Calculated properties

TASK predicts that Al on In's site near the interface of amorphous HfO2 on amorphous In2O3 (0.3 Å into the amorphous In2O3 from interface 1) (remark: one site in one model; shallow levels aren't counted) has a q for E$_{VBM}$ ≤ E$_{F}$ ≤ E$_{CBM}$ in a-In$_{2}$O$_{3}$ of 0.00 e.